Computed values

Calculations on the (100) surface of CaAlSiN3 (P21) (4.9 Å film) with N12-SX yield a calculated electronic band gap of 2.70 eV. Experiment gives bulk CaAlSiN3 (orthorhombic, Cmc21) a band gap of 4.91 eV.

With HSE06 hybrid DFT, we obtain for AsCa₃P₂S₃Y₃ (Cm, #8) a calculated electronic band gap of 1.16 eV.

With HSE06 hybrid DFT, we obtain for GePbSi₃ (Imm2, #44) a calculated electronic band gap of 0.40 eV.

Calculations on the In₅Sr(101̄0) surface (P6/mmm, #191) (9.0 Å slab) with HSEsol yield a calculated electronic band gap of 0.00 eV.